According to r2SCAN+rVV10, the reaction Al* + 3 F* + NH3(g) → Al vacancy + AlF3(NH3)(g) at a top Al atom (originally bonded to 5 F) on five-coordinate site of α-AlF$_{3}$(01$\bar{1}$2) (1.92 nm² surface cell) (remark: not checked against measurements) has an overall reaction energy, normalised to the number of atoms removed of 3.82 eV.
At the ωB97M-V//r2SCAN+rVV10 level, the reaction Hf* + 4 F* + SiCl4(g) → Hf vacancy + HfF3Cl(g) + SiFCl3(g) at a top Hf atom (originally bonded to 6 F) on amorphous HfOF2 (1.39 nm² cell) (remark: r2SCAN+rVV10 missed its lab check on which materials etch; one site of one small amorphous model) shows an overall reaction energy, normalised to the number of atoms removed of 2.72 eV.
At the RPBE//r2SCAN+rVV10 level, the reaction Al* + 3 F* + 2 SiBr4(g) → Al vacancy + AlFBr2(g) + 2 SiFBr3(g) at a top Al atom (originally bonded to 2 O and 2 F) on non-crystalline Al$_{2}$O$_{3}$ with 7.2 F atoms per square nanometre (1.11 nm² surface cell) (remark: r2SCAN+rVV10 missed its lab check on which materials etch; one patch of a glass that a learned potential made; the surface is metastable, as it has a lower form) shows an overall reaction energy, normalised to the number of atoms removed of 1.23 eV.
At the HSE06-D3(BJ)//r2SCAN+rVV10 level, the reaction Ni* + 2 Cl* + pyridine(g) → Ni vacancy + NiCl2(py)(g) (py = pyridine) at a top Ni atom (originally bonded to 5 Cl) on NiCl2(10-14) (1.44 nm² cell) (remark: not checked against measurements) shows an overall reaction energy, normalised to the number of atoms removed of 1.86 eV.
According to HSE06-D3(BJ)//r2SCAN+rVV10, the etch reaction LaF3(s) + NH3(g) → LaF3(NH3)(g) of bulk LaF3 [P-3c1] (remark: only r2SCAN+rVV10 has a lab check's verdict) has an overall reaction energy, normalised to the number of atoms removed of 3.46 eV.
At the HSE06-D3(BJ)//r2SCAN+rVV10 level, the etch reaction HfF4(s) + 2 PEt3(g) → HfF4(PEt3)2(g) of bulk HfF4 [C2/c] (remark: only r2SCAN+rVV10 has a lab check's verdict) shows an overall reaction energy, normalised to the number of atoms removed of 0.46 eV.
At the r2SCAN+rVV10 level, the reaction Y* + 3 F* + SiCl4(g) → Y vacancy + YF2Cl(g) + SiFCl3(g) at a top Y atom (originally bonded to 3 O and 3 F) on fluorinated bixbyite Y$_{2}$O$_{3}$(111) with 3.1 F/nm² (1.94 nm² surface cell) (remark: this method missed its lab check on which materials etch) shows an overall reaction energy, normalised to the number of atoms removed of 8.20 eV.
At the r2SCAN+rVV10 level, the reaction Zr* + 4 F* + SiCl4(g) → Zr vacancy + ZrF3Cl(g) + SiFCl3(g) at a top Zr atom (originally bonded to 6 F) on β-ZrF$_{4}$(100) surface (1.54 nm² surface cell) (remark: this method missed its lab check on which materials etch) shows an overall reaction energy, normalised to the number of atoms removed of 3.10 eV.
At the rev-vdW-DF2//r2SCAN+rVV10 level, the reaction Li* + F* + 2 PMe3(g) → Li vacancy + LiF(PMe3)2(g) at a top Li atom (originally bonded to 5 F) on LiF surface with (100) orientation (1.18 nm² surface cell) (remark: not checked against measurements) shows an overall reaction energy, normalised to the number of atoms removed of 2.53 eV.
At the RPBE//r2SCAN+rVV10 level, the reaction Sn* + 4 CH3COOH(g) → Sn vacancy holding 4 H + Sn(CH3COO)4(g) at a top Sn atom (originally bonded to 5 O) on clean (110) facet of rutile-structured SnO$_{2}$ (1.29 nm² surface cell) (remark: r2SCAN+rVV10 missed its lab check on which materials etch; sensitive to the slab's thickness) shows an overall reaction energy, normalised to the number of atoms removed of -1.30 eV.
According to RPBE//r2SCAN+rVV10, the reaction In* + 3 F* + Sn(acac)2(g) → In vacancy + InF2(acac)(g) + SnF(acac)(g) at a top In atom (originally bonded to 3 O and 3 F) on fluorinated bixbyite In2O3(111), with 3.4 F per nm² (1.78 nm² cell) (remark: r2SCAN+rVV10 missed its lab check on which materials etch) has an overall reaction energy, normalised to the number of atoms removed of 2.69 eV.
According to HSE06-D3(BJ)//r2SCAN+rVV10, the etch reaction HfF4(s) + 2 pyridine(g) → HfF4(py)2(g) (py = pyridine) of bulk HfF$_{4}$ crystal [C2/c] (remark: only r2SCAN+rVV10 has a lab check's verdict) has an overall reaction energy, normalised to the number of atoms removed of 0.26 eV.
According to HSE06-D3(BJ)//r2SCAN+rVV10, the reaction La* + 3 Cl* + HI(g) → La vacancy + LaCl2I(g) + HCl(g) at a top La atom (originally bonded to 8 Cl) on LaCl$_{3}$ surface with (10$\bar{1}$0) orientation (1.96 nm² surface cell) (remark: r2SCAN+rVV10 missed its lab check on which materials etch) has an overall reaction energy, normalised to the number of atoms removed of 5.08 eV.
According to HSE06-D3(BJ)//r2SCAN+rVV10, the etch reaction CuCl2(s) + H2(g) → CuHCl(g) + HCl(g) of bulk CuCl$_{2}$ crystal [C2/m] (remark: only r2SCAN+rVV10 has a lab check's verdict) has an overall reaction energy, normalised to the number of atoms removed of 3.22 eV.
According to HSE06-D3(BJ)//r2SCAN+rVV10, the reaction Hf* + 4 CH3OH(g) → Hf vacancy holding 4 H + Hf(OCH3)4(g) at a top Hf atom (originally bonded to 5 O) on bare amorphous HfO2 (1.19 nm² cell) (remark: r2SCAN+rVV10 missed its lab check on which materials etch; one patch of a glass that a learned potential made) has an overall reaction energy, normalised to the number of atoms removed of -1.90 eV.
At the HSE06-D3(BJ)//r2SCAN+rVV10 level, the reaction Ga* + 3 F* + 2 HCl(g) → Ga vacancy + GaFCl2(g) + 2 HF(g) at a top Ga atom (originally bonded to 3 F and 2 O) on β-Ga$_{2}$O$_{3}$(010) slab with a fluorinated surface holding 11.6 F per nm² (1.37 nm² surface cell) (remark: r2SCAN+rVV10 missed its lab check on which materials etch; the surface is metastable, as it has a lower form) shows an overall reaction energy, normalised to the number of atoms removed of 3.43 eV.
According to r2SCAN+rVV10, the reaction Ru* + HCOOH(g) → Ru(HCOO)(g) + 0.5 H2(g) at the added Ru atom (originally bonded to 3 Ru) on Ru(0001) carrying one adatom (1.57 nm² surface cell) (remark: not checked against measurements) has an overall reaction energy, normalised to the number of atoms removed of 3.88 eV.
At the rev-vdW-DF2//r2SCAN+rVV10 level, the reaction Zn* + 2 HCl(g) + 2 NH3(g) → Zn vacancy holding 2 H + ZnCl2(NH3)2(g) at a top Zn atom (originally bonded to 3 O) on bare (10$\bar{1}$0) face of hexagonal wurtzite ZnO (1.34 nm² surface cell) (remark: not checked against measurements) shows an overall reaction energy, normalised to the number of atoms removed of -2.80 eV.
According to rev-vdW-DF2//r2SCAN+rVV10, the etch reaction ZnCl2(s) + 2 HCOOH(g) → Zn(HCOO)2(g) + 2 HCl(g) of bulk ZnCl$_{2}$ crystal [Pna21] (remark: only r2SCAN+rVV10 has a lab check's verdict) has an overall reaction energy, normalised to the number of atoms removed of 2.17 eV.
According to ωB97M-V//r2SCAN+rVV10, the reaction Zn* + 2 F* + 2 Al(CH3)3(g) → Zn(CH3)2(g) + 2 AlF(CH3)2(g) at the added Zn atom (originally bonded to 5 F) on ZnF$_{2}$(110) with an extra ZnF$_{2}$ formula unit (1.65 nm² surface cell) (remark: r2SCAN+rVV10 missed its lab check on which materials etch) has an overall reaction energy, normalised to the number of atoms removed of -0.13 eV.
According to r2SCAN+rVV10, the etch reaction GaF3(s) + 3 Hacac(g) → Ga(acac)3(g) + 3 HF(g) of bulk GaF$_{3}$ crystal [R-3c] has an overall reaction energy, normalised to the number of atoms removed of 1.65 eV.
According to r2SCAN+rVV10, the etch reaction HfO2(s) + 4 CH3COOH(g) → Hf(CH3COO)4(g) + 2 H2O(g) of bulk HfO$_{2}$ crystal [P21/c] has an overall reaction energy, normalised to the number of atoms removed of 0.25 eV.
At the r2SCAN+rVV10 level, the etch reaction CoCl2(s) + pyridine(g) → CoCl2(py)(g) (py = pyridine) of bulk CoCl$_{2}$ crystal [R-3m] shows an overall reaction energy, normalised to the number of atoms removed of 0.88 eV.
At the ωB97M-V//r2SCAN+rVV10 level, the reaction Sn* + 4 F* + SiI4(g) → Sn vacancy + SnF3I(g) + SiFI3(g) at a top Sn atom (originally bonded to 6 F) on SnF$_{4}$ surface with (001) orientation (1.65 nm² surface cell) (remark: r2SCAN+rVV10 missed its lab check on which materials etch) shows an overall reaction energy, normalised to the number of atoms removed of 2.96 eV.
At the RPBE//r2SCAN+rVV10 level, the reaction Cu* + I* + 2 CO(g) → Cu vacancy + CuI(CO)2(g) at a top Cu atom (originally bonded to 3 I) on CuI surface with (110) orientation (1.52 nm² surface cell) (remark: not checked against measurements; includes a rearrangement of the surface; the vacancy's form may be peculiar to r2SCAN+rVV10) shows an overall reaction energy, normalised to the number of atoms removed of -0.30 eV.
At the rev-vdW-DF2//r2SCAN+rVV10 level, the reaction Cd* + 2 F* + 2 Hhfac(g) → Cd vacancy + Cd(hfac)2(g) + 2 HF(g) at a top Cd atom (originally bonded to 7 F) on CdF$_{2}$ surface with (111) orientation (1.50 nm² surface cell) (remark: r2SCAN+rVV10 missed its lab check on which materials etch) shows an overall reaction energy, normalised to the number of atoms removed of 2.92 eV.